Q: What does GGA-PBE give for GaSb2PAs2 (I-4m2, no. 119)?
A: The density of states within about 0.2 eV of the Fermi level is 0.334 states/eV per atom.

Task: estimate the GGA-PBEsol result for SnSi3Ge4 (Amm2, no. 38).
Answer: volume 22.9 Å³/atom

Task: estimate the PET-MAD-S 1.6 (machine-learned potential) result for GeSi3O8 (C2/m, no. 12) (+2% uniaxial strain along [001]).
Answer: energy relative to the unstrained cell 3.085 meV/atom and uniaxial stress, positive in tension 5.848 GPa

Task: estimate the HSE06@PBE result for SnMg2GeO6 (R3, no. 146) (+0.75% shear strain between [0001] and [11-20]).
Answer: computed band gap 4.63 eV